Calculated properties

crystal	symmetry	system	method	remark	result
CoPt3Ni3	Imm2, no. 44	-	r2SCAN+rVV10	-	density of states within about 0.4 eV of the Fermi energy 0.980 states/eV per atom; spin polarisation near the Fermi level -63.13 %; max. atomic spin moment ms 2.170 μB
Gd2O3	-	(0001) film, about 12 Å thick	GGA-PBEsol	-	ionization potential (IP) 5.85 eV
LuSb5TeO12	P1, no. 1	-	SOGGA11	-	electron band mass 1.67 mₑ
IrAl2	P-62m, no. 189	-	TM	-	computed band gap Eg 0.00 eV
Pb2CdS2Se	P1, no. 1	-	MACE-MPA-0 (machine-learned potential)	-	lowest optical-branch frequency at the BZ center (negative for an imaginary mode) 34.21 1/cm
ordered CdSe0.375Te0.625	Cm, no. 8	point defect Hg_Cd (site 5 of 5), site fraction 1/16	rMS-RPBEl	doubtful: it includes the strain energy of another functional's geometry	ΔE_sub 0.58 eV
NbW3Se8	Pmm2, no. 25	point defect Cl_Se (site 2 of 4), site fraction 1/16	GFN1-xTB (tight binding)	-	density of states within about 0.4 eV of the Fermi energy 0.282 states/eV per atom
C15 TaV2	Fd-3m, no. 227	point defect Pb_V, site fraction 1/16	HSE	-	density of states within about 0.4 eV of the Fermi energy 0.492 states/eV per atom
scheelite-type LiScF4	-	(001)-oriented surface, 7.5 Å slab	r²SCAN	-	surface energy 0.53 J/m^2
BaNb2O6	Pbam, no. 55	-	r²SCAN	doubtful	direction-averaged hole mass mh (harmonic mean) 1.875 mₑ
LaMn2Al2C	P4/mmm	neutral Mn vacancy, 24-atom cell, from the pure elements	MACE-MPA-0 (machine-learned potential)	-	E_form 2.47 eV
BeCdZn2S4	Cm, no. 8	point defect V_Be^{0} (site 2 of 2), supercell of 32 atoms	r2SCAN+D3(BJ)-ATM	-	M_tot per cell 1.999 μB; max. atomic spin moment ms 0.371 μB
Pt4PdZn5	P4/mmm, no. 123	(101)-oriented surface, 11.2 Å slab	GGA-PBEsol	-	work function 4.50 eV
CaSn2O3	Pnma, no. 62	-	rVV10	-	computed direct band gap 1.629 eV
CaBiBS4	C2/m, no. 12	free-standing 2D crystal, 2 ML	DFT-LDA	-	cleavage energy Ecl 0.34 J/m^2
ordered Rb0.5Na0.5MgP	P4mm, no. 99	point defect Ba_Rb, site fraction 1/8	r2SCAN+D3(BJ)-ATM	-	ΔE_sub -0.05 eV
ordered Hf0.5Zr0.25Ti0.25Si2	C222, no. 21	point defect Al_Si (next to 2 Hf, 5 Si, 2 Ti and 1 Zr), Al doping level: 12.5%	r²SCAN	-	lattice parameter a 8.578 Å; lattice constant b 8.902 Å; cell parameter along the c axis 5.013 Å; average bond length at the dopant site (10 nearest neighbors) 2.786 Å; relative change in volume per atom 1.912 %
Sc2SbO2	I4/mmm, no. 139	point defect Bi_Sb, site fraction 1/5	r²SCAN	-	lattice parameter a 3.633 Å; cell parameter along the c axis 12.63 Å; average bond length at the dopant site (20 nearest neighbors) 3.514 Å; relative change in volume per atom 0.765 %
Sc3Pd2In3	P-62m	(10-10) surface, 6.4 Å film	PBEsol+DMFT	-	largest screened d-shell local moment in the paramagnetic phase 0.017 μB; highest instantaneous on-site magnetic moment of the d electrons 0.731 μB; quasiparticle mass enhancement 1.002
Sr2Zn2BiAsF2	Imma, no. 74	-	GGA-PBEsol	doubtful: the gap is so narrow that the bands may be inverted	electron band mass 0.19 mₑ
RbSnCl2I	P-1, no. 2	-	HLE16	doubtful	mean electronic dielectric constant ε∞ 3.377; orientationally averaged refractive index in the long-wavelength limit 1.838
Ti2Nb2NiCu3	Pmm2, no. 25	-	SevenNet-0 (machine-learned potential)	-	heat of formation -0.12 eV per atom
Ca5Si2Bi	Fmmm, no. 69	point defect Ca_i^{0}, 32-atom supercell, elemental reference states	DFT-LDA	doubtful: it includes the strain energy of another functional's geometry	E_form 2.16 eV
Ti4AgC3	P6_3/mmc, no. 194	-	HSE	-	heat of formation -0.82 eV per atom